Relaxed structures from a DFT study of these cases:
- C on O's site with added H near the interface of amorphous Al2O3 on amorphous InGa3Zn2O8
- C on O's site near the interface of amorphous Al2O3 on amorphous InGa3Zn2O8

They can include metastable forms and reference structures, such as a clean host or a free molecule. Learned potentials proposed many of the starting structures, and made any amorphous part.

A periodic cell (Al52CGa30HIn10O157Zn20, charge +2, net moment 1 μB), relaxed in r2SCAN:
271
Lattice="11 0 0 0 11 0 0 0 25.3497" pbc="T T T"
O 7.867 9.392 0.241
Ga 8.346 3.913 0.297
O 0.312 9.931 0.301
In 2.543 3.91 0.453
Zn 7.48 0.327 0.63
Zn 3.661 0.658 0.705
O 5.616 7.202 0.744
Ga 9.6 9.114 0.933
Ga 5.551 5.247 0.998
Ga 3.463 7.357 1.037
O 8.969 5.479 1.143
O 5.84 3.215 1.23
O 3.695 5.48 1.186
In 0.002 6.211 1.24
O 1.534 7.741 1.215
O 3.046 2.287 1.682
O 9.01 2.831 1.651
Zn 10.949 2.904 1.708
O 0.406 1.025 1.786
O 3.332 10.081 1.75
Zn 1.477 9.689 1.918
O 9.001 10.556 2.142
O 6.269 0.37 2.174
O 0.815 4.497 2.321
O 9.87 7.796 2.321
Ga 6.017 2.105 2.649
O 6.003 5.502 2.847
Zn 8.315 6.38 2.773
O 3.948 7.803 2.837
Ga 10.308 0.385 3.132
O 7.277 7.97 3.15
Zn 8.689 3.607 3.34
Ga 5.637 7.274 3.405
In 7.294 10.004 3.412
Ga 2.816 2.007 3.456
Ga 3.884 9.842 3.481
O 0.384 9.832 3.602
O 4.63 2.559 3.9
O 0.959 6.738 3.91
O 7.231 2.429 4.015
Zn 4.76 4.595 3.968
Ga 10.704 8.077 3.955
O 2.899 0.342 4.14
Ga 1.267 4.834 4.083
O 9.94 1.818 4.275
O 8.716 5.206 4.323
Zn 2.799 7.147 4.395
O 5.459 9.755 4.42
O 1.722 2.948 4.556
O 3.089 5.212 4.752
O 8.561 10.648 4.974
O 3.01 8.912 5.103
Zn 1.634 10.323 5.103
O 5.199 7.185 5.244
Ga 8.261 1.479 5.269
Ga 5.445 2.438 5.605
O 9.989 7.968 5.622
Zn 10.721 2.858 5.745
O 5.858 4.258 5.71
O 0.476 4.68 5.817
Ga 4.721 8.845 6.02
In 7.787 4.939 6.203
O 6.622 1.186 6.268
O 8.748 2.845 6.533
Zn 4.783 5.873 6.541
In 2.397 3.875 6.553
Zn 10.655 6.277 6.566
In 8.932 9.435 6.649
O 0.555 10.309 6.643
O 3.978 2.412 6.765
O 4.531 10.405 7.073
O 6.918 9.036 7.196
O 0.883 2.375 7.321
O 1.227 7.044 7.418
O 9.089 5.76 7.533
Ga 6.327 10.766 7.506
Zn 1.582 0.577 7.626
Ga 0.79 8.757 7.665
O 3.57 5.084 7.843
O 6.26 5.944 7.834
O 4.183 7.952 7.887
O 8.56 0.132 8.063
In 7.877 2.172 8.444
O 10.047 8.897 8.422
Ga 4.372 1.83 8.459
Zn 2.717 6.711 8.667
Ga 3.815 9.696 8.706
O 6.022 1.108 8.816
O 3.035 0.685 8.91
In 6.12 7.75 8.925
O 1.98 9.4 8.881
Ga 0.141 2.605 9.015
Ga 5.365 4.756 9.067
O 7.02 3.894 9.246
Zn 8.675 5.034 9.254
O 9.491 3.139 9.537
O 0.092 0.798 9.616
O 1.32 3.865 9.616
O 4.335 3.21 9.7
O 5.422 9.632 9.7
Ga 9.465 10.857 9.716
Ga 9.54 7.921 9.866
O 7.774 7.533 10.169
O 4.97 6.109 10.294
Zn 1.692 10.842 10.271
O 10.001 6.216 10.376
O 8.139 0.886 10.598
Ga 2.732 3.14 10.551
O 2.018 6.799 10.583
Zn 6.247 0.133 10.664
O 9.976 9.474 10.962
In 0.666 5.252 11.188
O 2.854 9.705 11.316
O 2.211 1.603 11.422
In 8.957 2.561 11.658
Zn 8.334 6.467 11.762
O 2.683 4.443 11.894
Ga 4.151 5.7 11.866
Ga 2.266 8.104 11.854
O 5.116 0.915 12.031
O 10.917 3.348 12.122
O 8.391 4.65 12.122
Zn 3.452 0.128 12.433
Ga 0.828 1.557 12.689
Ga 10.075 9.229 12.817
O 3.639 7.24 12.89
O 10.055 1.042 12.967
C 5.125 4.25 12.997
O 8.673 7.96 12.982
O 0.723 8.282 13.039
Ga 5.753 2.219 13.111
O 7.549 2.509 13.301
O 0.363 5.632 13.319
O 1.751 0.074 13.469
Zn 3.212 3.405 13.507
Al 7.992 4.246 13.783
O 6.121 4.729 13.768
O 6.836 10.256 13.757
Al 0.092 4.004 13.879
O 1.422 2.739 14.018
Ga 7.392 8.603 14.114
H 4.248 5.3 14.34
Al 0.62 7.029 14.318
O 9.843 9.965 14.528
O 9.519 3.707 14.632
Al 3.799 7.568 14.693
Ga 9.634 0.84 14.776
O 7.893 5.776 14.775
O 5.911 7.634 14.897
O 5.489 1.623 14.975
O 3.407 9.336 14.984
O 2.14 6.795 15.143
Al 2.041 10.538 15.088
Al 6.507 0.141 15.204
O 4.289 5.82 15.171
Al 6.152 5.802 15.369
O 3.285 3.548 15.533
O 10.411 7.321 15.578
O 0.817 4.3 15.8
O 8.122 0.554 15.873
Al 1.546 2.517 15.873
Al 2.475 5.189 15.897
O 2.463 1.002 15.993
O 10.719 1.853 16.018
Al 8.812 6.602 16.026
O 8.234 8.396 15.956
Al 10.124 9.044 16.087
O 0.821 9.73 16.087
Al 4.845 2.843 16.153
O 5.814 9.926 16.326
Al 9.896 3.528 16.444
O 5.996 4.199 16.358
Al 4.162 9.48 16.611
Al 6.516 8.27 16.731
O 9.132 5.135 16.98
O 6.945 6.451 17.043
O 4.282 7.767 16.983
O 8.222 2.879 17.075
Al 7.431 4.424 17.384
Al 8.083 1.221 17.539
O 2.686 5.386 17.607
O 3.08 10.274 17.629
O 4.493 2.066 17.655
O 1.733 2.629 17.762
Al 1.359 9.694 17.798
Al 2.88 1.103 17.917
Al 3.082 7.057 18.144
O 10.32 9.159 18.062
O 10.509 3.492 18.228
O 1.589 8.011 18.208
O 6.644 0.607 18.311
Al 1.355 4.372 18.424
O 6.932 8.582 18.417
O 9.514 0.817 18.483
Al 0.081 1.817 18.535
O 1.077 0.266 18.578
O 0.282 5.772 18.576
Al 9.617 5.106 18.92
Al 7.381 6.884 18.924
O 9.144 6.937 18.929
Al 10.934 7.475 18.928
O 7.629 4.864 19.077
Al 5.305 1.621 19.231
Al 6.488 10.083 19.413
Al 9.59 10.261 19.363
O 3.56 1.009 19.645
O 4.84 9.369 19.666
O 3.61 6.825 19.779
O 2.036 4.278 20.105
O 6.091 6.479 20.072
O 0.627 1.94 20.243
O 6.152 2.926 20.17
O 8.091 10.086 20.218
Al 1.128 0.195 20.495
O 5.826 0.481 20.602
Al 6.276 4.726 20.554
O 2.252 9.797 20.58
O 9.905 4.817 20.651
O 0.303 7.557 20.661
Al 5.042 7.866 20.671
Al 3.943 10.544 20.673
O 10.585 10.36 20.776
Al 3.08 5.546 20.852
Al 1.435 3.061 21.277
O 4.505 4.635 21.396
Al 0.154 5.897 21.549
Al 6.738 1.76 21.578
Al 1.855 8.216 21.551
O 6.401 8.608 21.604
O 1.904 6.295 21.929
O 3.707 8.216 21.903
Al 7.721 9.644 21.92
O 8.418 2.421 21.961
O 7.323 4.94 22.045
Al 9.01 4.284 22.118
O 1.137 0.458 22.283
O 2.808 2.497 22.284
O 0.478 3.998 22.389
O 4.036 10.976 22.484
Al 10.74 10.245 22.62
Al 4.263 3.435 22.687
O 9.217 9.117 22.747
O 7.142 0.166 22.781
O 9.882 6.036 22.808
O 5.755 2.513 22.867
O 0.936 8.882 23.045
Al 2.611 0.861 23.068
O 5.101 6.408 23.431
Al 6.68 5.799 23.467
Al 4.304 7.925 23.512
Al 5.494 10.825 23.528
Al 8.806 1.768 23.581
Al 9.34 7.515 23.566
O 10.113 0.59 23.916
O 9.366 3.643 23.957
Al 0.141 3.994 24.087
O 7.677 7.146 24.061
O 5.476 9.163 24.154
O 4.138 3.515 24.45
O 2.213 0.571 24.723
O 2.978 8.034 24.664
Al 5.791 2.631 24.781
O 6.723 4.614 24.847
Al 1.16 8.425 24.797
O 5.239 0.879 24.925
O 7.618 1.984 24.891
O 0.999 5.209 24.995
O 10.369 7.741 24.994
O 0.635 2.639 25.113
Al 6.659 8.213 25.088
Al 0.513 0.783 25.271

A periodic cell (Al52CGa30HIn10O157Zn20, charge +2, net moment 1 μB), relaxed in r2SCAN:
271
Lattice="11 0 0 0 11 0 0 0 25.3497" pbc="T T T"
O 7.874 9.391 0.246
Ga 8.36 3.896 0.283
O 0.329 9.93 0.301
In 2.559 3.908 0.446
Zn 7.442 0.319 0.598
Zn 3.68 0.654 0.702
O 5.64 7.199 0.764
Ga 9.613 9.116 0.928
Ga 5.569 5.245 0.999
Ga 3.469 7.35 1.049
O 8.976 5.466 1.128
O 5.857 3.213 1.233
O 3.711 5.474 1.187
In 0.005 6.206 1.224
O 1.541 7.733 1.22
O 9.035 2.815 1.636
O 3.068 2.288 1.68
Zn 10.972 2.906 1.697
O 0.432 1.028 1.78
O 3.352 10.082 1.756
Zn 1.499 9.681 1.913
O 9.02 10.542 2.148
O 6.28 0.369 2.174
O 0.822 4.505 2.32
O 9.878 7.786 2.312
Ga 6.023 2.101 2.651
Zn 8.322 6.375 2.749
O 3.955 7.798 2.847
O 6.012 5.494 2.854
Ga 10.333 0.379 3.115
O 7.291 7.958 3.171
Zn 8.709 3.581 3.321
Ga 2.823 2.002 3.45
Ga 5.645 7.267 3.405
In 7.312 9.997 3.398
Ga 3.897 9.842 3.49
O 0.401 9.823 3.59
O 4.639 2.552 3.909
O 0.976 6.746 3.934
Ga 10.71 8.076 3.942
O 7.239 2.42 4.02
Zn 4.761 4.588 3.963
O 2.905 0.341 4.143
Ga 1.275 4.843 4.079
O 9.945 1.796 4.266
O 8.748 5.19 4.285
Zn 2.815 7.154 4.429
O 5.479 9.768 4.418
O 1.726 2.947 4.543
O 3.097 5.208 4.756
O 8.542 10.637 4.992
O 3.041 8.924 5.116
Zn 1.642 10.31 5.098
O 5.205 7.188 5.25
Ga 8.268 1.466 5.267
Ga 5.456 2.434 5.614
O 9.974 7.963 5.601
Zn 10.761 2.832 5.711
O 5.871 4.258 5.707
O 0.482 4.669 5.813
Ga 4.775 8.866 6.025
In 7.809 4.927 6.143
O 6.642 1.212 6.321
O 8.773 2.843 6.513
In 2.407 3.877 6.544
Zn 4.803 5.869 6.544
Zn 10.659 6.276 6.531
In 8.885 9.395 6.643
O 0.524 10.317 6.611
O 3.99 2.425 6.773
O 4.534 10.424 7.079
O 6.861 9.019 7.168
O 0.908 2.354 7.301
O 1.231 7.056 7.367
O 9.071 5.788 7.482
Zn 1.609 0.546 7.594
Ga 0.761 8.758 7.627
Ga 6.327 10.764 7.565
O 3.572 5.085 7.84
O 6.255 5.935 7.859
O 4.162 7.962 7.914
O 8.483 0.094 8.103
In 7.853 2.192 8.39
O 10.023 8.863 8.398
Ga 4.358 1.853 8.476
Zn 2.695 6.71 8.641
Ga 3.797 9.711 8.699
O 6.01 1.143 8.845
O 1.948 9.462 8.812
O 3.027 0.705 8.917
In 6.079 7.741 8.944
Ga 0.15 2.603 8.976
Ga 5.347 4.757 9.083
Zn 8.612 5.081 9.189
O 7.01 3.889 9.276
O 9.492 3.173 9.451
O 0.037 0.818 9.629
O 1.31 3.858 9.623
O 4.314 3.22 9.733
O 5.436 9.665 9.668
Ga 9.419 10.873 9.742
Ga 9.515 7.911 9.857
O 7.748 7.51 10.159
Zn 1.647 10.86 10.244
O 4.954 6.114 10.304
O 9.939 6.193 10.387
O 1.893 6.838 10.5
O 8.134 0.934 10.637
Ga 2.707 3.142 10.587
Zn 6.238 0.162 10.659
O 9.924 9.47 10.957
In 0.645 5.265 11.183
O 2.796 9.687 11.265
O 2.167 1.59 11.423
In 9.014 2.659 11.529
Zn 8.312 6.448 11.763
Ga 2.212 8.082 11.806
O 2.674 4.488 11.898
Ga 4.208 5.673 11.906
O 5.06 0.829 12.043
O 10.916 3.368 12.117
O 8.313 4.607 12.146
Zn 3.371 0.082 12.419
Ga 0.806 1.562 12.714
O 3.615 7.242 12.8
Ga 10.036 9.182 12.813
O 10.007 1.119 13.043
C 5.16 4.188 12.958
O 8.614 7.952 12.981
O 0.68 8.253 13.01
Ga 5.545 2.187 13.102
O 7.468 2.413 13.188
O 0.289 5.631 13.309
O 1.698 0.048 13.479
H 7.809 1.562 13.497
Zn 3.189 3.58 13.575
Al 7.982 4.293 13.83
O 6.111 4.591 13.814
O 6.895 10.319 13.787
Al 0.086 4.012 13.923
O 1.425 2.754 14.009
Ga 7.362 8.621 14.152
Al 0.575 7.016 14.322
O 9.842 9.933 14.527
O 9.475 3.68 14.629
Al 3.777 7.491 14.596
O 7.818 5.788 14.79
Ga 9.752 0.782 14.866
O 5.882 7.65 14.879
O 5.516 1.638 14.973
O 3.388 9.281 14.986
O 2.097 6.831 15.117
Al 2.038 10.517 15.098
O 4.241 5.857 15.182
Al 6.513 0.137 15.263
Al 6.007 5.775 15.342
O 3.283 3.525 15.56
O 10.356 7.31 15.572
O 0.808 4.305 15.778
O 8.147 0.59 15.875
Al 1.581 2.549 15.876
Al 2.642 5.263 15.859
O 2.459 0.999 15.978
Al 8.736 6.618 16.047
O 8.191 8.413 15.973
O 10.749 1.864 16.058
Al 10.101 9.018 16.102
O 0.792 9.739 16.093
Al 4.849 2.85 16.167
O 5.799 9.933 16.336
O 5.976 4.203 16.396
Al 9.909 3.553 16.458
Al 4.151 9.462 16.597
Al 6.42 8.233 16.781
O 9.133 5.151 16.975
O 8.222 2.905 17.081
O 6.956 6.448 17.071
O 4.416 7.824 17.142
Al 7.425 4.46 17.387
Al 8.099 1.251 17.553
O 2.712 5.418 17.598
O 3.072 10.273 17.608
O 4.501 2.043 17.65
O 1.753 2.64 17.764
Al 1.355 9.693 17.799
Al 2.884 1.096 17.912
O 10.332 9.154 18.073
O 10.517 3.501 18.229
Al 3.131 7.074 18.171
O 1.618 8.015 18.209
O 6.659 0.616 18.307
Al 1.389 4.399 18.398
O 6.958 8.594 18.434
O 9.529 0.822 18.486
Al 0.099 1.829 18.527
O 1.088 0.27 18.576
O 0.294 5.776 18.57
Al 9.631 5.109 18.923
Al 7.402 6.899 18.941
Al 10.956 7.473 18.933
O 9.164 6.941 18.95
O 7.646 4.869 19.09
Al 5.312 1.623 19.231
Al 6.504 10.092 19.41
Al 9.598 10.264 19.367
O 3.569 1.003 19.645
O 4.864 9.377 19.693
O 3.622 6.836 19.815
O 2.053 4.29 20.095
O 6.108 6.489 20.085
O 0.64 1.942 20.241
O 6.156 2.934 20.167
O 8.101 10.097 20.23
Al 1.14 0.198 20.493
O 5.845 0.492 20.603
Al 6.294 4.733 20.55
O 2.264 9.799 20.583
O 9.924 4.816 20.654
O 0.33 7.552 20.665
Al 5.061 7.873 20.691
Al 3.951 10.546 20.678
O 10.598 10.358 20.776
Al 3.093 5.546 20.867
Al 1.454 3.068 21.262
O 4.522 4.641 21.407
Al 6.75 1.77 21.57
Al 0.175 5.892 21.553
Al 1.875 8.213 21.555
O 6.417 8.602 21.64
O 1.921 6.294 21.948
O 3.721 8.229 21.921
Al 7.737 9.646 21.927
O 8.43 2.421 21.953
O 7.337 4.94 22.048
Al 9.022 4.283 22.114
O 1.15 0.457 22.283
O 2.823 2.497 22.274
O 0.505 4.001 22.385
O 4.053 10.983 22.487
Al 10.757 10.241 22.618
Al 4.277 3.43 22.683
O 9.234 9.115 22.749
O 7.164 0.169 22.791
O 9.899 6.032 22.812
O 5.769 2.51 22.867
O 0.953 8.882 23.048
Al 2.623 0.865 23.064
Al 6.692 5.798 23.468
O 5.115 6.414 23.455
Al 4.316 7.93 23.526
Al 5.511 10.823 23.525
Al 8.814 1.756 23.569
Al 9.353 7.511 23.563
O 10.126 0.586 23.915
O 9.384 3.636 23.947
Al 0.158 3.991 24.078
O 7.693 7.141 24.067
O 5.484 9.168 24.172
O 4.15 3.506 24.448
O 2.233 0.571 24.721
O 2.991 8.035 24.678
Al 5.808 2.636 24.777
O 6.732 4.606 24.843
Al 1.173 8.423 24.797
O 5.271 0.875 24.932
O 7.633 1.99 24.885
O 1.014 5.205 24.991
O 10.381 7.742 24.992
O 0.656 2.638 25.106
Al 6.67 8.207 25.09
Al 0.531 0.781 25.264

A periodic cell (Al52CGa30HIn10O157Zn20, charge +2, net moment 1 μB), relaxed in r2SCAN:
271
Lattice="11 0 0 0 11 0 0 0 25.3497" pbc="T T T"
Ga 8.399 3.866 0.232
O 7.889 9.389 0.238
O 0.281 9.931 0.251
In 2.555 3.937 0.421
Zn 7.604 0.369 0.686
Zn 3.641 0.717 0.665
Ga 9.607 9.089 0.916
Ga 5.593 5.204 0.987
O 5.916 7.165 0.982
O 3.732 5.519 1.135
Ga 3.25 7.325 1.073
O 5.804 3.188 1.223
O 8.936 5.426 1.194
In 10.934 6.175 1.21
O 1.426 7.751 1.23
O 9.032 2.77 1.603
O 3.013 2.33 1.668
Zn 10.982 2.889 1.687
O 3.285 10.118 1.671
O 0.405 0.988 1.763
Zn 1.421 9.852 1.879
O 6.316 0.391 2.142
O 9.012 10.56 2.111
O 0.789 4.51 2.338
O 9.848 7.784 2.328
Ga 6.013 2.104 2.655
Zn 8.329 6.38 2.816
O 3.924 7.831 2.76
O 5.992 5.416 2.869
Ga 10.285 0.399 3.139
Ga 5.656 7.25 3.06
Zn 8.729 3.567 3.285
Ga 2.795 2.047 3.441
O 7.296 7.942 3.37
Ga 3.815 9.884 3.392
In 7.313 9.989 3.366
O 0.364 9.846 3.58
O 4.618 2.539 3.914
O 1.023 6.761 3.95
Ga 10.746 8.078 3.93
O 7.223 2.457 4.019
Zn 4.76 4.573 4.008
O 2.826 0.368 4.072
Ga 1.248 4.861 4.099
O 9.918 1.848 4.254
O 8.768 5.152 4.303
O 5.426 9.932 4.287
Zn 2.889 7.155 4.437
O 1.694 2.961 4.553
O 3.09 5.187 4.779
O 8.597 10.672 4.901
O 3.018 8.986 5.017
Zn 1.606 10.349 5.095
O 5.064 7.237 5.162
Ga 8.209 1.467 5.266
Ga 5.42 2.388 5.63
O 10.014 7.983 5.598
Zn 10.759 2.811 5.727
O 5.846 4.223 5.77
O 0.46 4.668 5.841
Ga 4.842 8.98 5.774
In 7.811 4.861 6.14
O 6.558 1.079 6.236
O 8.73 2.802 6.535
Zn 4.774 5.894 6.468
Zn 10.616 6.28 6.532
In 2.389 3.861 6.552
In 8.959 9.486 6.587
O 0.466 10.336 6.589
O 3.941 2.383 6.777
O 6.92 9.048 7.01
O 4.504 10.104 7.187
O 0.915 2.331 7.327
O 1.215 7.071 7.354
O 9.026 5.78 7.483
Ga 0.726 8.773 7.607
Zn 1.608 0.493 7.673
Ga 6.278 10.727 7.662
O 3.562 5.12 7.817
O 6.157 6.037 7.832
O 8.484 0.1 8.078
O 10 8.879 8.398
Ga 4.349 1.889 8.501
In 7.887 2.211 8.459
Zn 2.538 6.64 8.691
In 6.307 7.888 8.743
O 6.026 1.256 8.788
O 1.888 9.544 8.764
O 4.135 7.801 8.921
O 3.127 0.641 8.957
Ga 0.137 2.631 8.995
Ga 5.317 4.783 9.011
Ga 3.797 9.642 8.966
O 6.989 3.971 9.172
Zn 8.645 5.087 9.234
O 9.492 3.196 9.517
O 5.73 9.835 9.499
O 0.061 0.825 9.592
O 1.307 3.892 9.627
O 4.284 3.278 9.715
Ga 9.453 10.865 9.698
Ga 9.543 7.931 9.882
H 4.492 6.824 9.993
O 7.768 7.516 10.145
Zn 1.659 10.895 10.269
O 9.959 6.21 10.367
O 4.898 5.99 10.451
O 8.182 0.964 10.576
Ga 2.698 3.179 10.604
O 1.841 6.824 10.57
Zn 6.336 0.247 10.678
O 9.959 9.493 10.95
O 2.945 9.672 11.147
In 0.597 5.247 11.236
O 2.187 1.591 11.39
In 8.998 2.59 11.684
Zn 8.334 6.467 11.791
Ga 2.233 8.113 11.806
O 5.131 0.898 12.011
O 2.623 4.446 11.968
O 8.361 4.648 12.139
Ga 4.125 5.601 12.099
O 10.929 3.356 12.156
Zn 3.471 0.102 12.374
Ga 0.856 1.55 12.713
O 3.612 7.259 12.825
Ga 10.049 9.248 12.82
O 10.091 1.021 12.965
C 5.151 4.134 13
O 8.645 7.981 12.967
O 0.713 8.309 13.013
Ga 5.792 2.168 13.128
O 7.595 2.467 13.314
O 0.313 5.654 13.334
O 1.808 0.024 13.415
Zn 3.258 3.435 13.608
Al 7.98 4.232 13.811
O 6.105 4.622 13.808
O 6.851 10.266 13.756
Al 0.132 4.026 13.949
O 1.449 2.721 14.023
Ga 7.364 8.598 14.138
Al 0.601 7.053 14.325
O 9.825 9.974 14.528
O 9.526 3.72 14.645
Al 3.788 7.496 14.638
Ga 9.641 0.855 14.78
O 7.823 5.757 14.792
O 5.884 7.631 14.882
O 5.514 1.612 14.981
O 3.409 9.288 14.983
O 2.108 6.846 15.143
Al 2.05 10.505 15.062
Al 6.529 0.132 15.217
O 4.238 5.841 15.171
Al 6.01 5.755 15.322
O 3.297 3.497 15.583
O 10.363 7.327 15.559
O 0.868 4.311 15.775
Al 2.642 5.242 15.85
O 8.136 0.567 15.885
Al 1.578 2.53 15.881
O 2.442 0.972 15.977
O 10.72 1.865 16.024
Al 8.754 6.605 16.019
O 8.193 8.399 15.954
Al 10.095 9.04 16.08
O 0.811 9.716 16.058
Al 4.865 2.83 16.163
O 5.817 9.938 16.326
O 5.972 4.198 16.4
Al 9.89 3.54 16.456
Al 4.168 9.48 16.59
Al 6.432 8.233 16.757
O 9.142 5.156 16.987
O 8.213 2.909 17.088
O 6.96 6.449 17.079
O 4.412 7.829 17.122
Al 7.421 4.476 17.381
Al 8.099 1.248 17.539
O 4.491 2.024 17.643
O 2.718 5.411 17.595
O 3.087 10.261 17.623
O 1.747 2.618 17.764
Al 1.359 9.685 17.765
Al 2.88 1.08 17.904
O 10.328 9.156 18.048
O 10.521 3.492 18.219
Al 3.131 7.073 18.151
O 1.616 8.01 18.191
O 6.66 0.631 18.318
Al 1.393 4.388 18.384
O 6.963 8.613 18.414
O 9.519 0.816 18.493
Al 0.096 1.818 18.526
O 1.09 0.253 18.568
O 0.3 5.763 18.592
Al 9.629 5.103 18.928
Al 7.412 6.917 18.917
Al 10.961 7.471 18.915
O 9.172 6.943 18.963
O 7.633 4.886 19.09
Al 5.298 1.627 19.212
Al 6.521 10.115 19.387
Al 9.594 10.247 19.353
O 3.579 0.994 19.649
O 4.901 9.401 19.734
O 3.628 6.852 19.801
O 6.097 3.001 20.12
O 2.073 4.274 20.082
O 6.128 6.54 20.093
O 0.648 1.927 20.236
O 8.097 10.058 20.237
Al 1.148 0.18 20.478
Al 6.297 4.791 20.534
O 5.89 0.545 20.627
O 0.343 7.558 20.641
O 2.285 9.782 20.594
O 9.908 4.774 20.656
Al 5.06 7.888 20.712
Al 3.95 10.551 20.691
Al 3.088 5.555 20.844
O 10.603 10.344 20.755
Al 1.455 3.062 21.254
O 4.527 4.704 21.445
Al 6.698 1.916 21.483
Al 0.169 5.886 21.515
Al 1.877 8.191 21.547
O 6.375 8.604 21.74
O 1.913 6.284 21.926
Al 7.741 9.601 21.926
O 8.382 2.391 21.969
O 7.317 4.941 22.047
O 3.725 8.173 21.955
Al 9.014 4.279 22.152
O 1.162 0.433 22.269
O 2.836 2.483 22.254
O 0.523 4.001 22.382
O 4.072 10.954 22.497
Al 10.768 10.213 22.587
Al 4.261 3.45 22.68
O 9.909 6.076 22.747
O 9.245 9.09 22.718
O 5.757 2.53 22.849
O 7.242 0.108 22.894
O 0.949 8.86 23.037
Al 2.632 0.855 23.053
Al 8.564 1.385 23.448
Al 6.696 5.778 23.494
Al 9.353 7.503 23.537
Al 4.301 7.927 23.575
Al 5.517 10.786 23.566
O 5.137 6.433 23.672
O 10.077 0.521 23.851
O 9.364 3.825 23.947
Al 0.129 3.995 24.064
O 7.708 7.122 24.061
O 5.46 9.147 24.265
O 4.138 3.523 24.438
O 2.187 0.59 24.7
O 2.943 8.022 24.7
Al 5.802 2.633 24.769
O 6.73 4.559 24.844
Al 1.122 8.422 24.789
O 5.213 0.903 24.893
O 7.634 1.96 24.857
O 1.008 5.198 24.995
O 10.355 7.717 24.985
O 0.589 2.63 25.091
Al 6.702 8.175 25.112
Al 0.471 0.79 25.207
